Compound  Space group  System  Method  Remark  Result
Ag at the bcc Mo Σ11 (332)[1-10] symmetric tilt boundary  -  one impurity atom per 0.93 nm²  GGA-PBEsol  only its sign in r2SCAN was checked against measurements  Rice-Wang change in the work of separation per solute atom (negative if embrittling) (solute at its most stable site on either fracture surface) -1.29 eV
Y-doped rutile TiO2 with 2 Y replacing Ti and 1 O vacancy per 8 formula units  -  lowest-energy configuration found, (101) film coherently strained to IrO2, space group P1, ideal rutile axes  GGA-PBEsol  not checked against measurements; the rutile cell is partly reconstructed; undoped rutile TiO2 comes out much too soft; includes local shifts around the defects  mean polar displacement of Ti along a 0.083 Å; mean polar displacement of Ti along b 0.138 Å; mean polar displacement of Ti along c 0.049 Å
gaseous CHCl  -  name: chloromethylene  ωB97X-D3(BJ)  a ground state's spin is unsure  Hirshfeld charge on the C atom -0.09 e; Hirshfeld charge on the H atom 0.05 e; Hirshfeld charge on the Cl atom 0.04 e
copper  Fm-3m  point defect B_i  LAK + defect scattering theory  -  residual resistivity in the dilute limit 5.11 μΩ cm per at.%
two-atom system of uncharged P and Ni in free space  -  lowest-lying state found, unrestricted orbitals  scalar-relativistic r²SCAN  -  expectation value of S² (0.5 Å apart) 0.76; expectation value of S² (0.6 Å apart) 0.76; expectation value of S² (0.7 Å apart) 0.77; expectation value of S² (0.8 Å apart) 3.76; expectation value of S² (0.9 Å apart) 3.76; expectation value of S² (1 Å apart) 3.76
reaction Ir(Me-amd)* + O* → Ir* + CH3NC(CH3)(O)NCH3* on Ir(111)  -  Me-amd: N,N'-dimethylacetamidinate  harmonic transition-state theory on rev-vdW-DF2  this method missed its lab check on barriers; the saddle is only one stage's, and another may be higher; DFT didn't follow the whole path  log10 of the forward rate constant in s⁻¹ (200 °C, per site at unit coverages) -5.8; log10 of the forward rate constant in s⁻¹ (300 °C, per site at unit coverages) -3.0; log10 of the forward rate constant in s⁻¹ (400 °C, per site at unit coverages) -1.0; log10 of the backward rate constant in s⁻¹ (300 °C, per site at unit coverages) 9.0
amorphous mixed oxide of indium, gallium and zinc in the atomic proportions 10:1:1  -  O atom (bonded to 4 In; 2.65 Å from the defect) at an O vacancy holding one H (charge -1; as H on metal; the missing O was bonded to 3 In; nearest metals In at 2.1 Å, In at 2.2 Å, In at 2.3 Å, In at 2.6 Å and In at 3.6 Å)  r²SCAN  such values missed their lab check; a learned potential made the glass; it may ionize in a larger cell; metals trap two of the electrons, and in HSE06 such forms are almost never as stable as charge +1  quadrupole coupling C_Q of ¹⁷O 1.93 MHz; field-gradient asymmetry η 0.51
single Hf atom on freestanding pristine monolayer 1H-WSe2  -  -  RPBE on r²SCAN+rVV10 geometries  the same calculation in r2SCAN+rVV10 missed its lab check; the highest hop lies on one face, not in the crossing  energy relative to the free atom (at the transition state for passing through) -0.58 eV
monoclinic gallium oxide  -  V_O, single-mode RTA, 300 K, oxygen site of coordination number 4, charge state +2, defects at 1E20/cm3, phonon scattering by carriers ignored  r²SCAN + T-matrix and Boltzmann transport  this method missed its lab check on dopants that give free carriers; the defect's scattering is probably a little low; a lower structure may have been missed; this charge state may not be the stable one  phonon frequency (below which 50% of the heat is carried) 2.0 THz; phonon mean free path (below which 50% of the heat is carried) 83 nm
gaseous IrCp⁺  -  doublet, cation of: (cyclopentadienyl)iridium  ωB97X-D3(BJ)  -  zero-point energy 2.270 eV
slab model of the orthorhombic Pca21 ZrO2 (011) surface (free-standing, 8 cation layers)  -  polar axis c, in-plane lattice relaxed, with areas as cut, with 1 × (OH⁻ added on the positive face and H⁺ added on the negative face) per 38 Å² cell  HSE06 on r²SCAN+rVV10 geometries  not checked against measurements; sensitive to the arrangement of H; the k-mesh can miss a band edge  electron affinity (from the bulk band edge, polarization's positive face) 2.46 eV; electron affinity (from the bulk band edge, polarization's negative face) 1.46 eV
B-doped wurtzite GaN with B on 4.17% of cation sites  -  (0001) film, in-plane biaxial strain -1%, a single quasi-random Ga46B2N48 configuration  GGA-PBEsol  not checked against measurements  lattice constant a 3.124 Å; lattice constant c 5.169 Å
gas-phase ion-pair formation e⁻ + Hf(NH2)(NMe2)2 → Hf(NH2)(NMe2)⁺ + NMe2⁻ + e⁻  -  -  B2GP-PLYP-D3(BJ)//ωB97X-D3(BJ)  not checked against measurements  thermochemical threshold energy at 0 K 9.34 eV
surface reaction WOF4(ads) + AlH3(ads) → AlH3F(ads) + WOF3(ads) on W(110)  -  -  rev-vdW-DF2  this method missed its lab check  activation barrier from the separately adsorbed reactants 0.40 eV
fragmentation of surface-bound SiH2OCH3 into CH3O and SiH2 adsorbates on ZrSi2(021) (Si as the terminating layer, unit cell edges c < a < b)  -  -  rev-vdW-DF2  -  O-Si distance in the transition state (breaking bond) 2.30 Å; magnitude of the transition state's imaginary frequency (rigid slab) 133 cm-1; net Bader charge on the adsorbate in the transition state -0.92 e; zero-point correction to the forward barrier -0.04 eV
ε-Cu3Sn  Pmmn  in the setting with a < b  GGA-PBEsol  not checked against measurements  ballistic conductance per area (across the (111) plane) 0.787 ×10¹⁵ S/m²; ballistic conductance per area (mean over all planes) 0.781 ×10¹⁵ S/m²
the reaction WCl6(g) + 5 SiH4(g) → WSi2(s) + 3 SiCl2(g) + 10 H2(g)  -  -  rev-vdW-DF2  this method missed its lab check, putting depositions too far uphill  electronic reaction energy -0.68 eV; reaction free energy with each gas at 1 bar (200 °C) -5.28 eV; reaction free energy with each gas at 1 bar (300 °C) -6.14 eV; reaction free energy with each gas at 1 bar (400 °C) -7.03 eV
LiIr3  Imm2  r2SCAN structure, axes a < c < b  r²SCAN + spin-orbit coupling + Boltzmann transport with a constant mean free path  the same calculation in r2SCAN missed its lab check  apparent carrier density from the size of the mean Hall coefficient at 295 K 5.56 ×10²² cm⁻³; Hall mobility at 295 K per nm of mean free path 1.32 cm²/(V s)
rutile tin dioxide  P42/mnm  point defect Vac_Sn, charge -3, spin 1/2, about C1 symmetry, nucleus: O with 3 Sn at 2.07 to 2.08 Å, 2.61 Å from the atom with the most spin  HSE06  -  principal ¹⁷O hyperfine value (smallest in size) -0.96 MHz; principal ¹⁷O hyperfine value (middle in size) -1.69 MHz; principal ¹⁷O hyperfine value (largest in size) -37.7 MHz; core-polarization part of the isotropic ¹⁷O hyperfine coupling 9.87 MHz
silicon  -  point defect Cd_Si, charge 0, spin 1, about C3v symmetry, nucleus: Si with 4 Si at 2.31 to 2.36 Å, 2.31 Å from the atom with the most spin, mean of 3 alike  PBEsol on HSE06 geometries  the ground state is unsure  net spin on the atom (in its Voronoi cell) 0.014 electrons
[Ru(H2O)6]³⁺(aq) + C3H6NO2⁻(aq) ⇌ [Ru(C3H6NO2)(H2O)4]²⁺(aq) + 2 H2O  -  ligand, in any protonation state: L-alaninate  LC-ωPBE-D3(BJ)/SMD//B3LYP-D4 with no outer waters  the same calculation in ωB97M-V/SMD missed its lab check; the method's mean absolute error on like measurements is 8.8 log units  log10 of the binding constant at 25 °C 30.7
clean bixbyite In2O3(111) surface  -  surface In atom (bonded to 6 O; 1.1 Å below the surface's top heavy atom; one of 3 alike)  PBEsol ΔSCF on r²SCAN+rVV10 geometries  -  core-level In 3d5/2 binding-energy shift (relative to the substrate's own line) -0.14 eV
an isolated pair of neutral Sc and Fe atoms  -  lowest electronic state found, the interaction energy over the bare nuclei's repulsion  scalar-relativistic r²SCAN  not checked against measurements  screening function (1.8 Å apart) -0.000507
amorphous SiO2 surface bearing 4.1 OH groups per nm²  -  reaction O-H* + Ru(tmm)(CO)3 → O-Ru(CO)3(tmm·H)* (Ru(tmm)(CO)3 = tricarbonyl(trimethylenemethane)ruthenium) at a full inhibitor layer of butyltrihydroxysilane (bound by Si(nBu)(OH)3 + H* → SiC4H11O2* + H2O; 2.8 per nm²), supercell area 1.45 nm², p_gas = 10 Pa  transition-state theory on ωB97M-V//r²SCAN+rVV10  not checked against measurements; from a constrained structure, not a true saddle; one patch of a glass that a learned potential made; the product can fall back, so it assumes a further step that takes 1 s; the slab has a lower form; the true top may be higher; with estimated vibrations  log10 of the net rate per site in s⁻¹, ignoring competing reactions (150 °C) -10.0; log10 of the net rate per site in s⁻¹, ignoring competing reactions (250 °C) -10.8; log10 of the net rate per site in s⁻¹, ignoring competing reactions (350 °C) -11.4
hafnium nitride  Fm-3m  random distribution of hafnium vacancies, 5.8 defects per 100 lattice sites, i.e. 12% of the Hf sublattice  LDA on PBEsol geometries  -  density of states at the Fermi level 0.22 states/(eV atom)
gas-phase dissociation ZnCl2(py)⁻ → ZnCl(py) + Cl⁻  -  py: pyridine  ωB97M-V//ωB97X-D3(BJ)  not checked against measurements  dissociation energy at 0 K 2.25 eV
(Zn, V) co-doped layered hexagonal AlN with 4.17% Zn and 2.08% V on the cation sites, layers held flat  -  fully relaxed Al45Zn2VN48 supercell, one special quasi-random structure  r²SCAN+rVV10  -  mean Bader charge of Al 2.53 e; mean Bader charge of Zn 1.16 e; mean Bader charge of V 2.03 e; mean Bader charge of N -2.46 e
β-phase Si3N4 (0001) surface with areal densities of 6.0 NH2/nm² and 6.0 NH/nm²  -  band of the Si-H stretch of SiH3 bonded to N (2 modes per cell) at the reacting site after the step N-H* + SiH3(NiPr2) → N-SiH3* + HNiPr2, cell area 1.5 nm²  r²SCAN+rVV10  such values missed their lab check in r2SCAN+rVV10; the product may have lower forms  harmonic wavenumber (intensity-weighted mean) 2189 cm-1; anharmonic wavenumber (Morse estimate) 2112 cm-1; harmonic wavenumber with D in place of H 1575 cm-1
Ru(0001) surface with a monolayer of hydrogen adsorbed at fcc hollow sites  -  N atom (in C7H20NSi, which has no bond to the surface; bonded to H, 2 C and Si) of reacted SiMe3(NEt2) (turned into C7H20NSi (with H from the slab, with no bond to the surface)), coverage 0.99 × 10¹⁴ cm⁻²  r²SCAN ΔSCF on r²SCAN+rVV10 geometries  its lab check passed, but had no case like this; other products may be lower; the hole is probably overscreened in this small cell; a charge-transfer final state, so the main line may lie higher  core-level N 1s binding energy (from the Fermi level, calibrated to one measured line) 401.76 eV
monoclinic hafnium oxide  P21/c  nearest-neighbor La_Hf–H_i pair, charge -1, spin 1/2, about C1 symmetry, nucleus: O with 4 Hf at 2.12 to 2.22 Å, 2.15 Å from the atom with the most spin  HSE06  this charge is never the stable one  principal ¹⁷O hyperfine value (smallest in size) 0.96 MHz; principal ¹⁷O hyperfine value (middle in size) 1.30 MHz; principal ¹⁷O hyperfine value (largest in size) -8.85 MHz; core-polarization part of the isotropic ¹⁷O hyperfine coupling 1.38 MHz
amorphous In-Ga-Zn oxide (In:Ga:Zn = 1:1:2)  -  Zn atom (bonded to 4 O; 3.40 Å from the defect) at an O vacancy holding one H (charge +1; as H on metal; the missing O was bonded to 2 Ga and 1 Zn; nearest metals Ga at 1.8 Å, Ga at 2.1 Å, Ga at 3.2 Å, Zn at 3.4 Å and Zn at 3.4 Å)  HSE06 on r²SCAN geometries  such values missed their lab check; a learned potential made the glass; includes a lasting rearrangement of the glass  quadrupole coupling C_Q of ⁶⁷Zn -19.5 MHz
cluster of 5 Ti atoms on the clean β-Mo2N(001) surface  -  lowest-energy structure found, unreacted with the surface  RPBE  the same calculation in r2SCAN+rVV10 missed its lab check; rests on an intact structure that is metastable against reacting with the surface  binding energy per atom against isolated adatoms (positive if bound) 0.63 eV; energy to detach one atom as an isolated adatom 0.53 eV; energy per atom relative to the bulk metal 0.34 eV; binding energy per atom against free atoms (positive if bound) 4.47 eV; energy to split into adsorbed clusters of 3 and 2 atoms 1.21 eV